Computed values

compound & symmetry & system & method & remark & result & lab value \\
\hline
Zr2TiVS8 & P-3m1 & at 4 GPa & r²SCAN+D3(BJ) & - & unit-cell edge length a 3.466 Å; lattice constant c 21.74 Å; mass per unit volume 3.948 g/cm^3; ⟨d$_{NN}$⟩ 2.460 Å; shortest center-to-vertex distance in the S coordination polyhedron 2.394 Å; longest S bond length in the first coordination shell 2.513 Å & - \\
CaBiSe$_2$Br & C2/m & - & r2SCAN & - & unit-cell edge length a 13.94 Å; b-axis lattice constant 4.177 Å; lattice constant c 10.56 Å; mass per unit volume 5.261 g/cm^3; ⟨d$_{NN}$⟩ 2.810 Å; interaxial angle β in the conventional cell 91.93 degrees & - \\
MoZrSeTe$_3$ & P3m1 & - & r²SCAN+rVV10 & - & unit-cell edge length a 3.678 Å; lattice constant c 27.68 Å; mass per unit volume 6.646 g/cm^3; ⟨d$_{NN}$⟩ 2.746 Å; shortest center-to-vertex distance in the Se coordination polyhedron 2.661 Å; longest Se bond length in the first coordination shell 2.667 Å & - \\
Pb$_5$Se$_3$Te$_2$ & C2/m & under 1.5 GPa & r2SCAN & - & unit-cell edge length a 14.68 Å; b-axis lattice constant 4.429 Å; lattice constant c 10.81 Å; mass per unit volume 8.291 g/cm^3; ⟨d$_{NN}$⟩ 3.090 Å; mean distance d$_{avg}$ of the 6 nearest atoms from the Pb site 3.131 Å & - \\
Cr$_3$S$_4$ & R$\bar{3}$ & under 4 GPa & r2SCAN & - & unit-cell edge length a 8.640 Å; lattice constant c 10.01 Å; mass per unit volume 4.378 g/cm^3; ⟨d$_{NN}$⟩ 2.253 Å; shortest center-to-vertex distance in the Cr coordination polyhedron 2.252 Å; longest Cr bond length in the first coordination shell 2.907 Å & Cr3S4 (C2/m) at ambient pressure: density = 4.16 g/cm³ \\
Ti$_3$Ru & Fm$\bar{3}$m & under 2.5 GPa & r2SCAN & - & unit-cell edge length a 6.286 Å; mass per unit volume 6.543 g/cm^3; ⟨d$_{NN}$⟩ 2.722 Å; shortest center-to-vertex distance in the Ti coordination polyhedron 2.722 Å; longest Ti bond length in the first coordination shell 2.722 Å; dilatation ΔV/V -1.524 % & - \\
Ba$_4$SnGeBi$_4$ & Cm & biaxially strained by +2.4% in the (010) plane & r2SCAN & - & unit-cell edge length a 13.52 Å; b-axis lattice constant 4.641 Å; lattice constant c 13.76 Å; mass per unit volume 6.553 g/cm^3; ⟨d$_{NN}$⟩ 3.142 Å; shortest center-to-vertex distance in the Bi coordination polyhedron 2.841 Å & - \\
Hf$_2$S$_3$Se & Pm & - & r²SCAN+D3(BJ) & - & unit-cell edge length a 5.978 Å; b-axis lattice constant 3.651 Å; lattice constant c 6.320 Å; mass per unit volume 6.407 g/cm^3; ⟨d$_{NN}$⟩ 2.553 Å; interaxial angle β in the conventional cell 90.13 degrees & - \\
Ce$_2$Se$_2$BrCl & P$\bar{4}$m2 & uniaxial [001] strain of +2% & PBEsol & - & unit-cell edge length a 4.302 Å; lattice constant c 7.941 Å; mass per unit volume 6.253 g/cm^3; ⟨d$_{NN}$⟩ 2.986 Å; shortest center-to-vertex distance in the Se coordination polyhedron 2.971 Å; longest Se bond length in the first coordination shell 3.773 Å & - \\
Mn$_{13}$Co$_2$ & C2/m & under 5 GPa & PBEsol & doubtful & unit-cell edge length a 10.35 Å; b-axis lattice constant 3.436 Å; lattice constant c 8.798 Å; mass per unit volume 9.011 g/cm^3; ⟨d$_{NN}$⟩ 2.398 Å; shortest center-to-vertex distance in the Co coordination polyhedron 2.406 Å & - \\
Sn$_2$Ge$_5$Te$_7$ & R$\bar{3}$m & - & r2SCAN & - & unit-cell edge length a 4.297 Å; lattice constant c 73.96 Å; mass per unit volume 6.291 g/cm^3; ⟨d$_{NN}$⟩ 3.022 Å; shortest center-to-vertex distance in the Ge coordination polyhedron 2.997 Å; longest Ge bond length in the first coordination shell 3.006 Å & - \\
MgCdZn$_2$O$_4$ & R3m & biaxially strained by +1% in the (11$\bar{2}$0) plane & r2SCAN & - & unit-cell edge length a 3.307 Å; lattice constant c 33.31 Å; mass per unit volume 5.288 g/cm^3; ⟨d$_{NN}$⟩ 1.994 Å; shortest center-to-vertex distance in the O coordination polyhedron 1.949 Å; longest O bond length in the first coordination shell 2.219 Å & - \\
BaTlO3 & Pm-3m & - & r2SCAN & - & unit-cell edge length a 4.294 Å; mass per unit volume 8.174 g/cm^3; ⟨d$_{NN}$⟩ 2.325 Å & - \\
InB$_6$N$_4$As$_3$ & Imm2 & biaxially strained by -2.4% in the (010) plane & r2SCAN & - & unit-cell edge length a 2.971 Å; b-axis lattice constant 3.087 Å; lattice constant c 30.29 Å; mass per unit volume 5.505 g/cm^3; ⟨d$_{NN}$⟩ 1.797 Å; shortest center-to-vertex distance in the In coordination polyhedron 2.104 Å & - \\
PtNi$_7$ & Cmmm & biaxially strained by +0.8% in the (001) plane & PBEsol & - & unit-cell edge length a 5.048 Å; b-axis lattice constant 10.08 Å; lattice constant c 3.493 Å; mass per unit volume 11.33 g/cm^3; ⟨d$_{NN}$⟩ 2.463 Å; shortest center-to-vertex distance in the Ni coordination polyhedron 2.446 Å & - \\
SrCaF4 & P4/mmm & - & HSE06 & - & unit-cell edge length a 3.982 Å; lattice constant c 17.00 Å; mass per unit volume 3.765 g/cm^3; ⟨d$_{NN}$⟩ 2.435 Å; shortest center-to-vertex distance in the Sr coordination polyhedron 2.482 Å; longest Sr bond length in the first coordination shell 2.485 Å & - \\